First-principles data

Crystal	Space group	Case	Functional	Result
chalcopyrite-type N2NaP	-	+4.5% biaxial strain in (001), no Poisson relaxation	PET-OMAD-S (machine-learned potential)	energy relative to the unstrained structure 40.41 meV/atom; average in-plane normal stress (+ tensile, − compressive) 12.04 GPa
ferroselite (FeSe2)	-	under biaxial strain of -2.4% in the (100) plane	PET-MAD-S 1.6 (machine-learned potential)	energy relative to the unstrained structure 14.69 meV/atom; average in-plane normal stress (+ tensile, − compressive) -6.255 GPa
antifluorite Li2Se	-	-1% [111] uniaxial strain	PET-MAD-S 1.6 (machine-learned potential)	energy relative to the unstrained structure 0.339 meV/atom; uniaxial stress σ (positive in tension) -0.657 GPa
AlB2N3	I-4m2	+1.6% biaxial strain in the (001) plane, other dimensions held	revPBE	energy relative to the unstrained structure 7.459 meV/atom; average in-plane normal stress (+ tensile, − compressive) 10.04 GPa
NaNCO	R3m	+1.2% biaxial strain in the (0001) plane	MACE-MPA-0 (machine-learned potential)	energy relative to the unstrained structure 0.524 meV/atom; average in-plane normal stress (+ tensile, − compressive) 0.454 GPa
wurtzite AlN	P63mc	-1.2% biaxial strain in the (0001) plane	WC	energy relative to the unstrained structure 4.429 meV/atom; average in-plane normal stress (+ tensile, − compressive) -5.736 GPa
AsGa	-	+4.5% biaxial strain in (001), no Poisson relaxation	GFN1-xTB (tight binding)	energy relative to the unstrained structure 33.59 meV/atom; average in-plane normal stress (+ tensile, − compressive) 4.520 GPa
InAlO3	R3m	-1% biaxial strain in the (0001) plane	rev-vdW-DF2	energy relative to the unstrained structure 2.718 meV/atom; average in-plane normal stress (+ tensile, − compressive) -3.613 GPa
GeSi2Sn	P-4m2, tetragonal	+2% biaxial strain in (001), no Poisson relaxation	CHGNet 0.3.0 (machine-learned potential)	energy relative to the unstrained structure 9.415 meV/atom; average in-plane normal stress (+ tensile, − compressive) 2.900 GPa
MgO	-	strained +6.75% in shear between [001] and [110]	PBE+D4	energy relative to the unstrained structure 19.67 meV/atom; τ 9.953 GPa
BCLi	P6_3/mmc, hexagonal	+1% axial strain along [1-100] at fixed cross-section	DFT-PBE	energy relative to the unstrained structure 1.406 meV/atom; uniaxial stress σ (positive in tension) 6.213 GPa
β-cristobalite SiO2	I-42d	+2% biaxial strain in the (001) plane, other dimensions held	PET-OMAD-S+D3(BJ) (machine-learned potential)	energy relative to the unstrained structure 1.495 meV/atom; average in-plane normal stress (+ tensile, − compressive) 0.811 GPa
MgO2Zn	P4/mmm, tetragonal	under biaxial strain of +2.4% in the (001) plane	PET-OMat-S (machine-learned potential)	energy relative to the unstrained structure 7.662 meV/atom; average in-plane normal stress (+ tensile, − compressive) 4.890 GPa
InP	-	under biaxial strain of +1.5% in the (111) plane	PBEsol+D3(BJ)	energy relative to the unstrained structure 4.855 meV/atom; average in-plane normal stress (+ tensile, − compressive) 2.121 GPa
rutile-type O2Ru	-	+0.5% [001] uniaxial strain	GFN1-xTB (tight binding)	energy relative to the unstrained structure 0.165 meV/atom; uniaxial stress σ (positive in tension) 1.287 GPa
3R-AlCuO2	-	under biaxial strain of +0.5% in the (0001) plane	PBEsol+D3	energy relative to the unstrained structure 0.557 meV/atom; average in-plane normal stress (+ tensile, − compressive) 1.738 GPa